Simulation summary

* gaseous PH2, name: phosphorus dihydride: ωB97M-V//ωB97X-D3(BJ) P 3p weight in the hole orbital created by vertical ionization 99 %, root-mean-square (RMS) radius of the orbital from which the electron is removed in vertical ionization 1.4 Å